DFT results

Task: estimate the HSE06 (relaxed in HSE06) result for O-site Cl in amorphous Ga-Zn mixed oxide ([Ga]:[Zn] = 1:2) (O site originally coordinated by Ga (1.89 Å) and three Zn (1.96, 2.01 and 2.02 Å)) (remark: a learned potential made the glass; not checked against measurements; one site in one model; the ion has left its site, so it's more like an interstitial near a neutral vacancy; includes a lasting rearrangement of the glass).
Answer: transition level below conduction band (+1/-1) -0.41 eV

Task: estimate the harmonic transition-state theory on rev-vdW-DF2 result for the reaction SiC* → C* + Si* on Si-terminated NbSi2(10-12) (remark: this method missed its lab check on barriers).
Answer: log10 of the forward rate constant in s⁻¹ (200 °C) -1.1, log10 of the forward rate constant in s⁻¹ (300 °C) 1.4, log10 of the forward rate constant in s⁻¹ (400 °C) 3.1 and log10 of the backward rate constant in s⁻¹ (300 °C, per site at unit coverages) 8.9

Task: estimate the PBEsol (partly with r²SCAN force constants) + T-matrix and Boltzmann transport result for Sn_Si in zinc-blende Ge0.5Si0.5 [F-43m] (ordered structure, neutral charge state, defect concentration 1×10²⁰ cm⁻³) (remark: the same calculation in r2SCAN missed its lab check; the real, disordered material conducts heat much less well).
Answer: lattice thermal conductivity at 300 K (with only the defect's mass change) 54.3 W/(m K) and lattice thermal conductivity at 300 K (with only the defect's force-constant change) 88.3 W/(m K)

Q: What does ωB97M-V/SMD//B3LYP-D4 with 12 explicit outer waters give for the aqueous equilibrium [Bi(H2O)8]³⁺ ⇌ [Bi(OH)(H2O)5]²⁺ + 2 H2O + H⁺ (remark: this method missed its lab check; the method's mean absolute error on like measurements is 1.6 log units)?
A: The pKa at 25 °C is 2.9 and the standard Gibbs energy of reaction at 25 °C is 16.6 kJ/mol.

Q: What does HSE06 on r²SCAN geometries give for an O atom (bonded to 4 Zn; 3.73 Å from the defect) at an O vacancy holding one H (charge +1; as H on metal; the missing O was bonded to 2 In and 2 Zn; nearest metals In at 2.1 Å, Zn at 2.2 Å, In at 2.5 Å, Zn at 2.7 Å and Zn at 2.7 Å) in non-crystalline In-Zn oxide of metal composition In:Zn = 1:3 (remark: such values missed their lab check; a learned potential made the glass; the sign means little, as η is near 1)?
A: The quadrupole coupling C_Q of ¹⁷O is 3.10 MHz.

Q: What does HSE06-D3(BJ)//r²SCAN+rVV10 with a ωB97M-V cluster correction give for the reaction SiHCl(g) + H* → SiH2Cl* (insertion in a surface bond) at a surface Si atom on H-terminated Si(111) (1.15 nm² surface cell) (remark: not checked against measurements)?
A: The activation barrier (from the adsorbed state) is 0.08 eV, the transition-state energy (relative to the separated reactants) is -0.46 eV and the reverse barrier is 1.88 eV.

Task: estimate the r2SCAN result for an O atom (bonded to 4 In; 3.37 Å from the defect) at an O vacancy (charge 0; the missing O was bonded to 2 In and 1 Zn; nearest metals In at 1.7 Å, In at 1.9 Å, Zn at 2.1 Å, In at 3.4 Å and In at 3.5 Å) in a-In–Ga–Zn–O with cation ratio In:Ga:Zn = 10:1:1 (remark: not checked against measurements; a learned potential made the glass; it may ionize in a larger cell; with the core hole its sign may differ).
Answer: initial-state O 1s binding-energy shift (relative to its element's mean in the defect-free film) 0.22 eV and initial-state O 1s binding-energy shift (relative to the same atom without the defect) 0.04 eV

Q: What does ωB97M-V//PBE0-D3(BJ) give for the gas-phase reaction WCl5(NMe2) → WCl4(NMe2) + Cl?
A: The bond dissociation enthalpy at 298 K is 197.2 kJ/mol, the Gibbs energy of reaction at 298 K and 1 bar is 154 kJ/mol, the Gibbs energy of reaction at 500 K and 1 bar is 125 kJ/mol and the Gibbs energy of reaction at 700 K and 1 bar is 96 kJ/mol.

Q: What does PBEsol give for TiO2 (rutile phase, 8-f.u. supercell, 1 Ti replaced with Sn) ((110) film at +2% biaxial strain, space group Cm, the ideal rutile cell's axes a ≤ b, single domain at 0 K and fixed strain) (remark: the same calculation in r2SCAN+rVV10 missed its lab check; the cell is polar, so this may be a frozen ferroelectric's response; undoped rutile TiO2 comes out much too soft)?
A: The lowest principal static permittivity is 85.0, the middle principal static permittivity is 99.0 and the highest principal static permittivity is 203.

Task: estimate the ωB97M-V/SMD//B3LYP-D4 result for the first transition state in the aqueous cleavage of the Ti-O bond of Ti(OH)2F-OTi(OH)3 (a cluster model of TiO2) by F⁻ (3 further explicit waters, etchant at 1 mol/L, a path on which the metal first binds the new group; at this point: Ti-F forms).
Answer: Ti-O Wiberg bond order (bond to the leaving group) 0.94, intrinsic atomic orbital charge on the central Ti 1.56 e, intrinsic atomic orbital charge on the leaving O -0.77 e and Ti-F Wiberg bond order (forming bond) 0.09

Task: estimate the RPBE + dilute-defect thermodynamics result for Ta2Si [I4/mcm] (0.2 at.% Si-rich) (remark: the same calculation in r2SCAN missed its lab check on diffusion in compounds; a lower path may exist).
Answer: effective activation energy at 300 °C of diffusion by the Si vacancy, formation plus migration (in the basal plane) 10.47 eV, effective activation energy at 300 °C of diffusion by the Si antisite-vacancy pair, formation plus migration (in the basal plane) 4.47 eV, effective activation energy at 300 °C of diffusion by the Ta antisite-vacancy pair, formation plus migration (in the basal plane) 14.83 eV and effective activation energy at 300 °C of diffusion by the Si interstitial, formation plus migration (in the basal plane) 5.42 eV

Q: What does PBE0-D3(BJ) on r²SCAN+rVV10 geometries give for the reaction Si-H + HF → Si-F + H2 of one molecule with one Si-H bond in amorphous SiN:H containing 20 at.% hydrogen (modeled as Si44N62H26) (one bond (1.47 Å) selected as representative, nearest neighbors of the attacked Si: H 1.47 Å, N 1.74 Å, N 1.75 Å, N 1.77 Å, leaving H bonded to 1 Si) (remark: the glass is a bond-switching model)?
A: The calculated gap of the cell at Γ (before the molecule comes) is 6.01 eV, the calculated gap of the cell at Γ (with the molecule beside it, before it reacts) is 6.02 eV, the calculated gap of the cell at Γ (at the transition state) is 5.89 eV and the calculated gap of the cell at Γ (in the product) is 6.02 eV.